DFT results

| Formula | Space group | Method | Result |
|---|---|---|---|
| MnFe3Si4 | R3 | r2SCAN | volumetric mass density 6.25 g/cm^3; formation energy with respect to competing phases 26 meV atom⁻¹; cohesive energy Ec 4.77 eV/atom; electronic density of states at the Fermi level N(EF) 0.53 per eV per atom |
| KZr2N3 | #164 | r2SCAN | volumetric mass density 5.12 g/cm^3; cohesive energy Ec 5.98 eV/atom |
| Ca5V3O13 | #174 | r2SCAN+U | volumetric mass density 3.16 g/cm^3; formation energy with respect to competing phases -4 meV atom⁻¹ |
| Cu2NS4 | #12 | r2SCAN+rVV10 | volumetric mass density 3.71 g/cm^3; formation energy with respect to competing phases 64 meV atom⁻¹; cohesive energy Ec 3.75 eV/atom; electronic density of states at the Fermi level N(EF) 0.33 per eV per atom |
| MgAlVO4 | #91 | r2SCAN | volumetric mass density 3.96 g/cm^3; formation energy with respect to competing phases 8 meV atom⁻¹; cohesive energy Ec 6.05 eV/atom |
| Ba2Sb7I | #198 | r2SCAN | volumetric mass density 5.49 g/cm^3; formation energy with respect to competing phases 51 meV atom⁻¹; cohesive energy Ec 3.00 eV/atom |
| Cs2Ir2Pt2GeSiAs2 | C2 | PBEsol | volumetric mass density 9.13 g/cm^3; formation energy with respect to competing phases 81 meV atom⁻¹; electronic density of states at the Fermi level N(EF) 0.27 per eV per atom |
| Cu6Au3Ge | #11 | r2SCAN | volumetric mass density 12.58 g/cm^3; formation energy with respect to competing phases 43 meV atom⁻¹; cohesive energy Ec 3.75 eV/atom; electronic density of states at the Fermi level N(EF) 0.28 per eV per atom |
| Ca10Ac5P4NI20 | #1 | r2SCAN | volumetric mass density 4.42 g/cm^3; formation energy with respect to competing phases 53 meV atom⁻¹; cohesive energy Ec 3.82 eV/atom |
| Nb3V5O20 | #75 | r2SCAN | volumetric mass density 3.91 g/cm^3; formation energy with respect to competing phases 9 meV atom⁻¹; cohesive energy Ec 6.20 eV/atom |
| Sc3Te4 | #166 | r2SCAN+rVV10 | volumetric mass density 5.37 g/cm^3; cohesive energy Ec 4.59 eV/atom; electronic density of states at the Fermi level N(EF) 0.341 per eV per atom |
| MgHf3N4 | #194 | r2SCAN | volumetric mass density 11.22 g/cm^3; formation energy with respect to competing phases 19 meV atom⁻¹; cohesive energy Ec 6.80 eV/atom; electronic density of states at the Fermi level N(EF) 0.09 per eV per atom |
| Ti3B4Bi2 | #71 | r2SCAN+rVV10 | volumetric mass density 7.79 g/cm^3; formation energy with respect to competing phases 148 meV atom⁻¹; cohesive energy Ec 5.68 eV/atom; electronic density of states at the Fermi level N(EF) 0.37 per eV per atom |
| delafossite copper scandium oxide | #166 | r2SCAN | volumetric mass density 4.59 g/cm^3; formation energy with respect to competing phases 12 meV atom⁻¹; cohesive energy Ec 5.98 eV/atom |
| Fe3Ge | Fm-3m | r2SCAN | volumetric mass density 8.38 g/cm^3; formation energy with respect to competing phases 65 meV atom⁻¹; cohesive energy Ec 4.48 eV/atom; electronic density of states at the Fermi level N(EF) 0.71 per eV per atom |
| Ca2Nb3Ge4 | #62 | r2SCAN | volumetric mass density 6.22 g/cm^3; formation energy with respect to competing phases 73 meV atom⁻¹; cohesive energy Ec 4.89 eV/atom; electronic density of states at the Fermi level N(EF) 0.65 per eV per atom |
| Cs2SrF4 | #139 | revTPSS | volumetric mass density 4.16 g/cm^3 |
| Na2RaBa2HgAs2S2 | #164 | r2SCAN | volumetric mass density 4.95 g/cm^3; cohesive energy Ec 3.35 eV/atom |
| In2AsP | #122 | r2SCAN | volumetric mass density 5.14 g/cm^3; formation energy with respect to competing phases 3 meV atom⁻¹; cohesive energy Ec 3.14 eV/atom |
| LiBeN | F-43m | r2SCAN | volumetric mass density 2.44 g/cm^3; formation energy with respect to competing phases 168 meV atom⁻¹; cohesive energy Ec 4.22 eV/atom |
| K3BiS4 | I-43m | r2SCAN+rVV10 | volumetric mass density 3.34 g/cm^3; formation energy with respect to competing phases 113 meV atom⁻¹; cohesive energy Ec 3.12 eV/atom |
| ZrTi2N3 | #164 | r2SCAN | volumetric mass density 6.13 g/cm^3; formation energy with respect to competing phases 54 meV atom⁻¹; cohesive energy Ec 6.80 eV/atom; electronic density of states at the Fermi level N(EF) 0.36 per eV per atom |
| Zr5CN4 | #194 | r2SCAN | volumetric mass density 7.07 g/cm^3; formation energy with respect to competing phases 49 meV atom⁻¹; cohesive energy Ec 7.25 eV/atom; electronic density of states at the Fermi level N(EF) 0.22 per eV per atom |
| Ba24Th7PaSbS55 | #8 | r2SCAN+rVV10 | volumetric mass density 4.70 g/cm^3; formation energy with respect to competing phases 34 meV atom⁻¹; cohesive energy Ec 5.13 eV/atom |